Computed values

With r2SCAN, we obtain for Ga10La2Pt [I4/mmm] a colour CIELAB (L*) of 82, a colour CIELAB (a*) of 1, a colour CIELAB (b*) of 1 and a colour CIELAB (C*) of 1.
With HSE06, we obtain for CuO8Pd3 [C2/m] a theoretical band gap of 0.90 eV.